First-principles data

Crystal	System	Method	Remark	Zn–C bond length [Å]	Smallest r(Zn–Ru) to a substrate atom [Å]	max. Zn-Ru bond length (adsorbate-substrate) [Å]	z − z(top heavy atom of the adsorbate-free surface) [Å]
Ru(0001)-p(2×2)-O (θ = 1/4, hcp sites)	Zn atom (in CH3Zn; bonded to C, and to 3 Ru of the surface) of reacted ZnMe2 (split into CH3Zn (on Ru) and CH3 (on Ru)), surface coverage 0.99 nm⁻²	r2SCAN+rVV10	other products may be lower	1.93	2.62	2.68	1.1